We ran r²SCAN on ScMg2 (space group P6/mmm) and found that its electrons per atom (filled shells, Sc 3d) is 2.1 and its band centre from the Fermi level (filled shells, Sc 3d) is -0.94 eV.

When Rb2Sc2NpS6 (space group C2/m) is calculated with r2SCAN+rVV10, the distance to the next valence band of its spin is 0.03 eV.

When the strontium yttrium manganese sulfide Sr2YMnS5 (space group Cmc2_1, no. 36) is calculated with r²SCAN, the Neel temperature is 117 K, the mean field temperature is 232 K, the Curie Weiss temperature is -36 K, the magnon bandwidth is 42 meV and the fastest magnon speed is 16 km/s.

When the lanthanum manganese carbide La2MnC2 (space group C2/m, no. 12) is calculated with r²SCAN, the states at the Fermi level is 0.35 per eV per atom.

When RbCaCrCl6 (space group P-31c) is calculated with r2SCAN+U+rVV10 shifted to the HSE06 gap, the refractive index at long wavelengths is 1.67, the electronic permittivity is 2.80, the refractive index at 589 nm is 1.70, the birefringence at long wavelengths is 0.014, the birefringence at 589 nm is 0.016 and the Abbe number is 30.

When ZrSiTe4 (space group Cmc2_1, no. 36) is calculated with r2SCAN+rVV10, the elastic constant (C11) is 94.1 GPa, the elastic constant (C12) is 13.8 GPa, the elastic constant (C13) is 14.3 GPa, the elastic constant (C22) is 32.0 GPa, the elastic constant (C23) is 16.2 GPa and the elastic constant (C33) is 80.1 GPa.

When C16H13IN2S (space group P-1, no. 2) is calculated with r2SCAN+rVV10, the nearest neighbours (C–H) is 1.08 Å, the nearest neighbours (C–N) is 1.33 Å, the nearest neighbours (C–C) is 1.36 Å, the nearest neighbours (C–S) is 1.74 Å and the nearest neighbours (H–I) is 2.67 Å.

We ran r2SCAN+rVV10 on Ba2GaSbS5 (space group Cmc2_1, no. 36) and found that its density is 4.44 g/cm³.